DFT (r2SCAN) gives Nd3TcO7 (Amm2) a volume of 14.2 A^3/atom.
DFT (r2SCAN) predicts that rhombohedral Pd₇Ca₃C₂ (R-3m) has a volume of 16.5 A^3/atom.
DFT (r2SCAN) predicts that rhombohedral Ti₈O₁₃ (R-3) has a volume of 11.5 A^3/atom.
DFT (r2SCAN) predicts that orthorhombic Sn₄AuCs₃ (Pmmn) has a volume of 43.9 A^3/atom.